DFT-PBEsol predicts that orthorhombic CaNiIn4 (Cmcm, No. 63) (remark: not checked against measurements) has a ballistic conductance per unit area across the (001) plane of 0.467 ×10¹⁵ S/m², a ballistic conductance per unit area across the (100) plane of 0.560 ×10¹⁵ S/m², a ballistic conductance per unit area across the (010) plane of 0.392 ×10¹⁵ S/m², a ballistic conductance per unit area across the (110) plane of 0.555 ×10¹⁵ S/m², a ballistic conductance per unit area across the (101) plane of 0.537 ×10¹⁵ S/m² and a ballistic conductance per unit area across the (011) plane of 0.470 ×10¹⁵ S/m².
DFT-PBEsol gives Pd2In (Pnma) (remark: not checked against measurements) a ballistic conductance per unit area across the (001) plane of 0.679 ×10¹⁵ S/m², a ballistic conductance per unit area across the (100) plane of 0.418 ×10¹⁵ S/m², a ballistic conductance per unit area across the (010) plane of 0.608 ×10¹⁵ S/m², a ballistic conductance per unit area across the (110) plane of 0.544 ×10¹⁵ S/m², a ballistic conductance per unit area across the (101) plane of 0.496 ×10¹⁵ S/m² and a ballistic conductance per unit area across the (011) plane of 0.662 ×10¹⁵ S/m².